PBE0-D3(BJ) run on gas-phase reaction Zn(N(CH3)2)(C2H5) → Zn(N(CH3)2) + C2H5 (remark: not checked against measurements) finished: enthalpy change for the reaction at 298 K = 275.5 kJ mol⁻¹, entropy change of the reaction at 298 K and 1 bar = 171 J/(mol K)